First-principles data

Zr2Zn3Ga (Fmmm) was studied in r²SCAN (remark: metallic, and in good metals electrons carry most of the heat), where its K/G equals 1.42, its longitudinal speed of sound equals 5.60 km/s, its shear sound velocity equals 3.37 km/s, its v_m equals 3.73 km/s, its Θ_D equals 431 K and its κ_ph,min equals 1.0 W/(m K). Within r2SCAN+rVV10, Ba2YAlS5 (Cmc2_1, No. 36) is found to have a K/G of 1.89, a longitudinal speed of sound of 4.54 km/s, a shear sound velocity of 2.53 km/s, a v_m of 2.82 km/s, a Θ_D of 283 K and a κ_ph,min of 0.61 W/(m K). V7Fe (I4/mmm) was studied in r²SCAN (remark: metallic, and in good metals electrons carry most of the heat), where its K/G equals 3.57, its longitudinal speed of sound equals 5.68 km/s, its shear sound velocity equals 2.57 km/s, its v_m equals 2.89 km/s, its Θ_D equals 368 K and its κ_ph,min equals 1.1 W/(m K). Within r2SCAN+rVV10, C5H8CuO5 (P2_1/c, No. 14) is found to have a K/G of 1.99, a longitudinal speed of sound of 4.38 km/s, a shear sound velocity of 2.40 km/s, a v_m of 2.68 km/s, a Θ_D of 390 K and a κ_ph,min of 1.2 W/(m K). Within r²SCAN, clathrate-II CsNa2Si17 (remark: metallic, and in good metals electrons carry most of the heat) is found to have a K/G of 1.38, a longitudinal speed of sound of 7.69 km/s, a shear sound velocity of 4.67 km/s, a v_m of 5.16 km/s, a Θ_D of 565 K and a κ_ph,min of 1.3 W/(m K). In the lab, it shows a Debye temperature of 416 K (type-II clathrate, single crystal, single-crystal X-ray diffraction). MgRh3B2 (P6/mmm, No. 191) was studied in r²SCAN (remark: metallic, and in good metals electrons carry most of the heat), where its K/G equals 2.09, its longitudinal speed of sound equals 6.74 km/s, its shear sound velocity equals 3.64 km/s, its v_m equals 4.07 km/s, its Θ_D equals 522 K and its κ_ph,min equals 1.4 W/(m K). Within r²SCAN, Sm3Os (Pnma, No. 62) (remark: metallic, and in good metals electrons carry most of the heat) is found to have a K/G of 2.43, a longitudinal speed of sound of 3.11 km/s, a shear sound velocity of 1.61 km/s, a v_m of 1.80 km/s, a Θ_D of 176 K and a κ_ph,min of 0.38 W/(m K). Sc3ZrRu2 (P4/mmm, No. 123) was studied in r²SCAN (remark: metallic, and in good metals electrons carry most of the heat), where its K/G equals 2.22, its longitudinal speed of sound equals 5.16 km/s, its shear sound velocity equals 2.74 km/s, its v_m equals 3.06 km/s, its Θ_D equals 342 K and its κ_ph,min equals 0.83 W/(m K). YMg2Pt2 (I4/mmm, No. 139) was studied in r²SCAN (remark: metallic, and in good metals electrons carry most of the heat), where its K/G equals 4.50, its longitudinal speed of sound equals 3.82 km/s, its shear sound velocity equals 1.58 km/s, its v_m equals 1.79 km/s, its Θ_D equals 197 K and its κ_ph,min equals 0.53 W/(m K). Within r²SCAN, Dy2Rh3Si5 (C2/c, No. 15) (remark: metallic, and in good metals electrons carry most of the heat) is found to have a K/G of 2.15, a longitudinal speed of sound of 5.71 km/s, a shear sound velocity of 3.06 km/s, a v_m of 3.42 km/s, a Θ_D of 402 K and a κ_ph,min of 1.0 W/(m K). Ca2CrRuO6 (C2/m, No. 12) was studied in r2SCAN+U, where its K/G equals 2.35, its longitudinal speed of sound equals 7.67 km/s, its shear sound velocity equals 4.00 km/s, its v_m equals 4.47 km/s, its Θ_D equals 597 K and its κ_ph,min equals 1.8 W/(m K). Within r²SCAN, CrTi2S4 (C2/m) is found to have a K/G of 1.39, a longitudinal speed of sound of 6.22 km/s, a shear sound velocity of 3.77 km/s, a v_m of 4.16 km/s, a Θ_D of 482 K and a κ_ph,min of 1.2 W/(m K). Within r2SCAN+U, Mn2(CO3)3 (P-1, No. 2) is found to have a K/G of 2.47, a longitudinal speed of sound of 4.65 km/s, a shear sound velocity of 2.38 km/s, a v_m of 2.67 km/s, a Θ_D of 331 K and a κ_ph,min of 0.91 W/(m K). CsMgH3 (R-3m) was studied in r²SCAN, where its K/G equals 1.24, its longitudinal speed of sound equals 4.03 km/s, its shear sound velocity equals 2.51 km/s, its v_m equals 2.77 km/s, its Θ_D equals 323 K and its κ_ph,min equals 0.77 W/(m K). Within r²SCAN, BaIrAl4 (Pmma, No. 51) (remark: metallic, and in good metals electrons carry most of the heat) is found to have a K/G of 1.47, a longitudinal speed of sound of 4.56 km/s, a shear sound velocity of 2.72 km/s, a v_m of 3.02 km/s, a Θ_D of 322 K and a κ_ph,min of 0.72 W/(m K). Within r²SCAN, BaLa3Ir (C2/m, No. 12) (remark: metallic, and in good metals electrons carry most of the heat) is found to have a K/G of 1.65, a longitudinal speed of sound of 2.48 km/s, a shear sound velocity of 1.43 km/s, a v_m of 1.59 km/s, a Θ_D of 138 K and a κ_ph,min of 0.25 W/(m K). Within r²SCAN, ZnSe is found to have a K/G of 2.16, a longitudinal speed of sound of 4.47 km/s, a shear sound velocity of 2.39 km/s, a v_m of 2.67 km/s, a Θ_D of 280 K and a κ_ph,min of 0.64 W/(m K). As measured, it has a longitudinal speed of sound of 4.27 km/s (298 K), a transverse speed of sound of 2.46 km/s and a Debye temperature of 271 K (zincblende, calorimetric, low-temperature limit). Within r2SCAN+U, Mn3TiO8 (P6_3mc, No. 186) is found to have a K/G of 1.81, a longitudinal speed of sound of 7.57 km/s, a shear sound velocity of 4.27 km/s, a v_m of 4.75 km/s, a Θ_D of 648 K and a κ_ph,min of 1.9 W/(m K). BaRh2GeAs (I4mm) was studied in r²SCAN (remark: metallic, and in good metals electrons carry most of the heat), where its K/G equals 1.87, its longitudinal speed of sound equals 4.21 km/s, its shear sound velocity equals 2.35 km/s, its v_m equals 2.62 km/s, its Θ_D equals 280 K and its κ_ph,min equals 0.64 W/(m K). HgS (Pmmn, No. 59) was studied in r2SCAN+rVV10, where its K/G equals 2.93, its longitudinal speed of sound equals 2.26 km/s, its shear sound velocity equals 1.09 km/s, its v_m equals 1.23 km/s, its Θ_D equals 125 K and its κ_ph,min equals 0.29 W/(m K). Experimentally, HgS (cinnabar, P3121) has a longitudinal speed of sound of 2.4 km/s and a transverse speed of sound of 1.27 km/s. Experimentally, HgS (phase not stated) has a Debye temperature of 152 K (calorimetric, extrapolated to 0 K). Within r²SCAN, La3Ni3Cu (Cmcm, No. 63) (remark: metallic, and in good metals electrons carry most of the heat) is found to have a K/G of 6.11, a longitudinal speed of sound of 3.43 km/s, a shear sound velocity of 1.26 km/s, a v_m of 1.43 km/s, a Θ_D of 155 K and a κ_ph,min of 0.44 W/(m K). Within r²SCAN, SrTiIrO6 (P312, No. 149) is found to have a K/G of 2.39, a longitudinal speed of sound of 5.34 km/s, a shear sound velocity of 2.77 km/s, a v_m of 3.10 km/s, a Θ_D of 385 K and a κ_ph,min of 1.1 W/(m K). YTaGe (I4/mmm) was studied in r²SCAN (remark: metallic, and in good metals electrons carry most of the heat), where its K/G equals 1.87, its longitudinal speed of sound equals 4.53 km/s, its shear sound velocity equals 2.53 km/s, its v_m equals 2.82 km/s, its Θ_D equals 303 K and its κ_ph,min equals 0.70 W/(m K). Cr2PdAu6 (C2/m) was studied in r²SCAN (remark: metallic, and in good metals electrons carry most of the heat), where its K/G equals 3.55, its longitudinal speed of sound equals 3.59 km/s, its shear sound velocity equals 1.63 km/s, its v_m equals 1.84 km/s, its Θ_D equals 214 K and its κ_ph,min equals 0.58 W/(m K). 2H-CuAlO2 was studied in r²SCAN, where its K/G equals 2.13, its longitudinal speed of sound equals 7.72 km/s, its shear sound velocity equals 4.15 km/s, its v_m equals 4.63 km/s, its Θ_D equals 642 K and its κ_ph,min equals 1.9 W/(m K). C13H14O4 (P-1, No. 2) was studied in r2SCAN+rVV10, where its K/G equals 3.11, its longitudinal speed of sound equals 3.94 km/s, its shear sound velocity equals 1.87 km/s, its v_m equals 2.10 km/s, its Θ_D equals 296 K and its κ_ph,min equals 0.96 W/(m K). CaPd5Au2 (I4/mmm) was studied in r²SCAN (remark: metallic, and in good metals electrons carry most of the heat), where its K/G equals 3.17, its longitudinal speed of sound equals 4.06 km/s, its shear sound velocity equals 1.91 km/s, its v_m equals 2.15 km/s, its Θ_D equals 252 K and its κ_ph,min equals 0.68 W/(m K). Within r²SCAN, TiMoFe4 (F-43m) (remark: metallic, and in good metals electrons carry most of the heat) is found to have a K/G of 1.69, a longitudinal speed of sound of 6.14 km/s, a shear sound velocity of 3.53 km/s, a v_m of 3.92 km/s, a Θ_D of 495 K and a κ_ph,min of 1.3 W/(m K). Within r²SCAN, Ca3AgAu6Ge4 (Imm2, No. 44) (remark: metallic, and in good metals electrons carry most of the heat) is found to have a K/G of 3.74, a longitudinal speed of sound of 3.44 km/s, a shear sound velocity of 1.53 km/s, a v_m of 1.73 km/s, a Θ_D of 189 K and a κ_ph,min of 0.49 W/(m K). NbRu2Zn (P4/mmm, No. 123) was studied in r²SCAN (remark: metallic, and in good metals electrons carry most of the heat), where its K/G equals 2.34, its longitudinal speed of sound equals 5.94 km/s, its shear sound velocity equals 3.10 km/s, its v_m equals 3.47 km/s, its Θ_D equals 423 K and its κ_ph,min equals 1.1 W/(m K). Y3Pd3Al (Cmcm) was studied in r²SCAN (remark: metallic, and in good metals electrons carry most of the heat), where its K/G equals 3.62, its longitudinal speed of sound equals 4.34 km/s, its shear sound velocity equals 1.95 km/s, its v_m equals 2.20 km/s, its Θ_D equals 235 K and its κ_ph,min equals 0.59 W/(m K). Within r²SCAN, Ca4PdGa3 (Pmm2, No. 25) (remark: metallic, and in good metals electrons carry most of the heat) is found to have a K/G of 1.97, a longitudinal speed of sound of 4.21 km/s, a shear sound velocity of 2.32 km/s, a v_m of 2.58 km/s, a Θ_D of 261 K and a κ_ph,min of 0.57 W/(m K).